Calculated properties

Y$_4$Pt$_3$ (space group R$\bar{3}$) | r²SCAN | atomic volume: 23 Å^3/atom